First-principles data

Within transition-state theory on optB88-vdW//r2SCAN+rVV10 (no better than guessing on published processes), the initial uptake of HfCl4 after the inhibitor butyl(dimethylamino)dimethylsilane (100 Pa; a layer with a one-molecule gap in each cell wherever it stays) on bare W(110) versus amorphous Si3N4 with 4.3 NH2 and 4.3 NH per nm² (precursor gas at 10 Pa) (remark: r2SCAN+rVV10 missed its lab check on sticking probabilities; first steps on ideal surfaces, not a film's selectivity; one patch of a glass that a learned potential made; the slab has a lower form; this approach missed its lab check on selectivity; uptake on Si3N4 may be too high; uptake on W(110) is rough) is found to have a log10 of the W(110)/Si3N4 uptake rate ratio at 150 °C of -0.1, a log10 of the W(110)/Si3N4 uptake rate ratio at 250 °C of -0.4 and a log10 of the W(110)/Si3N4 uptake rate ratio at 350 °C of -0.9.